Simulation summary

| crystal | space group | system | theory | calculated band-gap energy [eV] |
|---|---|---|---|---|
| hexagonal ordered Ta0.5Nb0.5N | P-6m2 | (11-20) slab, 7.4 Å slab | r²SCAN+SOC | 0.00 |
| tetragonal SnZrTe | P4/nmm | - | LDA (VWN) | 0.00 |